Calculated properties

We ran DFT-r2SCAN on triclinic Cs₈Pb₇HgBr₂₄ (space group P-1, no. 2) and found that its optical dielectric constant calculated with r2SCAN is 4.21.
We ran DFT-r2SCAN on LiBaMgAlGeN4 (space group I-4) and found that its optical dielectric constant calculated with r2SCAN is 5.04.